First-principles data

Q: What does DFT-PBEsol give for Ba4ScSnSb2O12 (R-3m)?
A: The density is 6.74 g cm⁻³, the formation energy ΔE_cp relative to the most competing phases is -36 meV per atom and the total density of states (TDOS) at E_F is 0.05 per eV per atom.

Task: estimate the DFT (r2SCAN) result for WMn3B4 (Pm).
Answer: density 8.98 g cm⁻³, formation energy ΔE_cp relative to the most competing phases 16 meV per atom, cohesive energy (E_coh) 5.74 eV atom⁻¹ and total density of states (TDOS) at E_F 0.23 per eV per atom

Q: What does DFT (r2SCAN) give for Nb6InSi (F4132)?
A: The density is 8.19 g cm⁻³, the formation energy ΔE_cp relative to the most competing phases is 39 meV per atom, the cohesive energy (E_coh) is 5.96 eV atom⁻¹ and the total density of states (TDOS) at E_F is 1.19 per eV per atom.

Q: What does r²SCAN+rVV10 give for Hg2CdZnSe4 (P-42m)?
A: The density is 6.87 g cm⁻³, the formation energy ΔE_cp relative to the most competing phases is 23 meV per atom and the cohesive energy (E_coh) is 2.41 eV atom⁻¹.

Q: What does rev-vdW-DF2 give for Bi2O2(C2O4) (I-42m)?
A: The density is 6.37 g cm⁻³ and the formation energy ΔE_cp relative to the most competing phases is 161 meV per atom.

Task: estimate the DFT (r2SCAN) result for ZrN (P6_3/mmc).
Answer: density 7.12 g cm⁻³, cohesive energy (E_coh) 7.05 eV atom⁻¹ and total density of states (TDOS) at E_F 0.198 per eV per atom
When ZrN (NaCl type, Fm-3m) is measured, the cohesive energy is 7.52 eV per atom. When ZrN (rock-salt (B1), Fm-3m) is measured, the density is 7.34 g/cm³ (theoretical density from lattice constant).

Task: estimate the r²SCAN+rVV10 result for K4Sr28Sn11Bi28 (P222).
Answer: density 5.88 g cm⁻³, formation energy ΔE_cp relative to the most competing phases 73 meV per atom and cohesive energy (E_coh) 3.14 eV atom⁻¹

Task: estimate the DFT (r2SCAN) result for Ta4C3SCl (R3m).
Answer: density 10.89 g cm⁻³, formation energy ΔE_cp relative to the most competing phases 50 meV per atom, cohesive energy (E_coh) 7.43 eV atom⁻¹ and total density of states (TDOS) at E_F 0.35 per eV per atom